First-principles data

Tl3IO6 [R3, #146] by DFT (r2SCAN) => mean atomic volume 19 Å³/atom
MgW4O12 [P1, #1] by r2SCAN+U => G-modulus 77 GPa, Young's modulus of elasticity 186 GPa
YGe3 [Cmcm] by DFT-LDA => net magnetic moment μ 0.0 μB per atom
LiInSb2 [Pca2_1, #29] by r2SCAN+rVV10 => net magnetic moment μ 0.0 μB per atom
K4PbGe3 [P-4b2, #117] by hybrid DFT (HSE06) => calculated band-gap energy 1.2 eV
RbLiNb2Se4 [P-3m1, #164] by HSE06 with spin-orbit coupling where it matters, over all directions => electron effective mass m* 1.09 mₑ
Ti2NiAl4Si [Pmmm] by DFT (PBEsol) => bulk elastic modulus 129 GPa
CdZnO2 [I-42d, #122] by r2SCAN+rVV10 => ρ 6.37 g/cm^3, decomposition energy (negative if stable) 73 meV/atom, cohesion energy 3.59 eV/atom
CoRuBe8AlSi [R3m, #160] by Meep, on r2SCAN with the gap of HSE06 => ER of the wire-grid polarizer (WGP) at 365 nm 47.7 dB, wire-grid transmission for the passed polarisation at 365 nm 59 %
CdV2O4 [I41/a], temperature: 300 by r2SCAN+U (remark: without scattering by spins) => lattice thermal conductivity along the most conductive direction at 300 K (BTE, r2SCAN+U) 11.03 W m⁻¹ K⁻¹, average lattice thermal conductivity of the isotopically pure crystal at 300 K (BTE, r2SCAN+U) 10.98 W m⁻¹ K⁻¹, a-axis lattice thermal conductivity κ_lat at 300 K (r2SCAN+U, phonon BTE) 11.03 W m⁻¹ K⁻¹, lattice contribution to the thermal conductivity along b at 300 K (Peierls–Boltzmann equation, r2SCAN with a Hubbard U correction) 11.03 W m⁻¹ K⁻¹, κL along c at 300 K (r2SCAN+U, phonon BTE) 10.49 W m⁻¹ K⁻¹
HfTi2Nb3 [Cmmm], (151) surface by DFT (PBEsol) => E_surf 2.2 J/m^2
LiCu2Si [Fm-3m, #225] by DFT (r2SCAN) => ρ 5.81 g/cm^3, decomposition energy (negative if stable) 10 meV/atom, cohesion energy 3.72 eV/atom, total density of states (TDOS) at EF 0.22 per eV per atom
K3Tc4O12 [P4/mmm, #123] by r2SCAN+rVV10 => decomposition energy (negative if stable) 60 meV/atom, cohesion energy 5.12 eV/atom, total density of states (TDOS) at EF 0.40 per eV per atom
CuHf4S8 [F-43m, #216] by r2SCAN+rVV10 => ρ 6.34 g/cm^3, decomposition energy (negative if stable) 10 meV/atom, cohesion energy 5.93 eV/atom, total density of states (TDOS) at EF 0.24 per eV per atom
Nb3VB8(11-28) surface [P6/mmm, #191] by DFT (r2SCAN) => work function Φ 4.4 eV
Sc2AlN [P6_3/mmc, #194], spin-orbit: if heavy by DFT (r2SCAN) => phonon-limited resistivity along the most conductive direction at 300 K 26.65 μΩ-cm, maximum-to-minimum directional resistivity ratio 3.80, r2SCAN Ziman electron-phonon resistivity at 77 K, SOC-corrected where applicable 5.51 μΩ-cm, phonon-limited TCR at 300 K (r2SCAN, including any SOC correction) 0.375 % per K, r2SCAN Drude scattering time τ of electrons at 300 K, including any SOC correction 7.8 fs, plasma energy ħω_p calculated with r2SCAN, including any SOC shift 4.22 eV
HfB2O5 [P1, #1] by hybrid DFT (HSE06) => calculated band-gap energy 6.4 eV
TiZn2In [P4/mmm] by DFT (r2SCAN) => ΔHf -0.2 eV/atom
Hg3TeI4 [Cc] by r2SCAN+rVV10 => G-modulus 5 GPa, Young's modulus of elasticity 13 GPa
technetium(III) iodide [Pmmn, #59], scheme: MBD-FI, parts: chains by HSE06 without dispersion (on r2SCAN+rVV10's structures) => binding energy Eb between chains in HSE06 without van der Waals corrections -17 meV/Å
TiRu2O6 [P21212], (120) surface by DFT (r2SCAN) => E_surf 1.4 J/m^2
Hg3As2S6 [P-3, #147] by r2SCAN+rVV10 => mean atomic volume 26 Å³/atom
Co4Sn3Ge3Te6 [R-3, #148] by hybrid DFT (HSE06) => calculated band-gap energy 1.1 eV
RuOs3Si4 [Im-3m, #229] by DFT (r2SCAN) => net magnetic moment μ 0.0 μB per atom